When rhombohedral BiFeO3 (space group R3c) is calculated with r²SCAN+rVV10, the formation energy is -1.5 eV/atom.